Calculated properties

With r2SCAN+rVV10 with HSE06 band edges, we obtain for the CuCl(110) [F-43m]/BaSrTi2O6(110) [I4mm] [perovskite (100)] interface a valence band offset of CuCl with respect to BaSrTi2O6 of 0.991 eV and a conduction band offset of CuCl with respect to BaSrTi2O6 of 0.0490 eV. With r2SCAN+rVV10, we obtain for TiIr3(100) [Pm-3m]/GaSe(0001) [P63/mmc] (remark: this method failed a lab check: work of separation) a work of separation of 1.23 J/m².